First-principles data

The reaction O-WF5* + H2S → O-WF4(SH)* + HF (co-reactant's ligand exchange; following O-H* + WF6 → O-WF5* + HF; the grafted W is bonded to one O of the surface) on hydroxylated α-cristobalite SiO₂(101) (single silanols, 4.9 OH/nm²) (simulation cell of area 1.63 nm²) was studied in r²SCAN+rVV10, where its TS bond length of the new W-S bond equals 2.52 Å, its TS bond length of the new H-O bond equals 1.07 Å, its TS bond length of the new H-F bond equals 1.22 Å, its saddle-point distance R(S···H) of the bond broken in the reaction equals 1.84 Å, its saddle-point distance R(O···H) of the bond broken in the reaction equals 1.12 Å and its saddle-point distance R(W···F) of the bond broken in the reaction equals 2.19 Å.